DFT results

Formula & Space group & Case & Method & Remark & Result \\
\hline
AlVO$_4$ (aluminum vanadium oxide) & I$\bar{4}$ & vanadium-on-aluminum antisite defect & r2SCAN with HSE06 band edges & further charges may be stable & PL band width W(300 K) for hole capture by the 0 state 0.70 eV \\
silicon channel with an a-Al$_{0.7}$Y$_{0.3}$O$_{1.5}$ dielectric & - & - & DFT-r2SCAN & a learned potential made the glass; this method failed its lab check & mass density of the insulator 3.710 g/cm³; electronic dielectric constant of the gate insulator 3.046 \\
Bi$_3$O$_2$S$_3$ & I4/mmm & holes & r2SCAN + SOC & The undoped crystal's own electrons and holes change the coefficient by 10 μV/K or more up to 10¹⁹ per cm³ at 300 K, up to 10²⁰ at 600 K and up to 10²¹ at 900 K, and the second set's often at heavier doping and lower temperature too. Those values, of which some even have their sign reversed, hang on the gap, and on giving electrons and holes the same relaxation time. r2SCAN usually makes a gap too narrow. HSE06 gives these bands a gap of 0.36 eV & maximum S²σ/τ at 300 K 22 ×10¹⁰ W/(m K² s); maximum S²σ/τ at 600 K 36 ×10¹⁰ W/(m K² s); maximum S²σ/τ at 900 K 39 ×10¹⁰ W/(m K² s) \\
BiSb$_3$Te$_6$ & R$\bar{3}$m & holes & r2SCAN + SOC & The undoped crystal's own electrons and holes change the coefficient by 10 μV/K or more up to 10¹⁸ per cm³ at 300 K, up to 10¹⁹ at 600 K and up to 10²⁰ at 900 K, and the second set's often at heavier doping and lower temperature too. Those values hang on the gap, and on giving electrons and holes the same relaxation time. r2SCAN usually makes a gap too narrow. HSE06 gives these bands a gap of 0.14 eV & thermoelectric power (TEP) at 300 K with doping of 1e+21 per cubic centimetre 30 uV/K \\
Li$_2$Sb (lithium antimonide) & P$\bar{6}$2c & holes & HSE06 + SOC & - & thermoelectric power (TEP) at 600 K with doping of 1e+19 per cubic centimetre 8 uV/K; thermoelectric power (TEP) at 600 K with doping of 1e+21 per cubic centimetre 0 uV/K \\
InVO4 & Cmcm & Mo on V's site, in the growth that favours it most & r2SCAN with HSE06 band edges & further charges may be stable & formation energy with the Fermi level at midgap -0.43 eV \\
OsCl$_3$ (osmium chloride) & R$\bar{3}$m & - & r2SCAN+rVV10 & - & electric field gradient V$_{zz}$ at Os 22.6 ×10²¹ V/m²; osmium electric field gradient (EFG) asymmetry parameter 0.92; magnitude of C$_Q$(Os) 469 MHz; frequency of the uppermost Os NQR line 266 MHz \\
lizardite-1T (Mg$_3$Si$_2$O$_9$H$_4$) & - & evaluated at temperature T = 300 K & r2SCAN+rVV10 & - & frequency at which the normalised accumulated lattice thermal conductivity reaches 50% 105 cm⁻¹ \\
intermetallic Fe$_2$Pd$_2$Au & C2/m & - & DFT-r2SCAN & - & electric field gradient V$_{zz}$ at Au 11.9 ×10²¹ V/m²; gold electric field gradient (EFG) asymmetry parameter 0.25; magnitude of C$_Q$(Au) 157 MHz; frequency of the uppermost Au NQR line 79.3 MHz \\
CuNiMnSe$_3$ (copper nickel manganese selenide) & P2$_1$/m & - & r2SCAN + SOC & - & MAE density 0.41 MJ/m³; magneto-crystalline anisotropy energy E$_{MCA}$ 0.15 meV per magnetic atom; anisotropy field 4.2 T; hardness parameter κ 2.93; theoretical maximum energy product 12 kJ/m³ \\
Ca$_4$SiN$_4$ & P2$_1$/c & nitrogen interstitial & r2SCAN with HSE06 band edges & further charges may be stable & (+3/+2) charge transition level above the VBM 0.02 eV; (+3/+2) charge transition level below the CBM 2.44 eV; (+2/+1) charge transition level above the VBM 0.40 eV \\
Ca2MgZnN & P4/mmm & - & DFT-r2SCAN & - & electric field gradient V$_{zz}$ at Zn -0.55 ×10²¹ V/m²; zinc electric field gradient (EFG) asymmetry parameter 0.89; magnitude of C$_Q$(Zn) 1.62 MHz; frequency of the uppermost Zn NQR line 0.436 MHz \\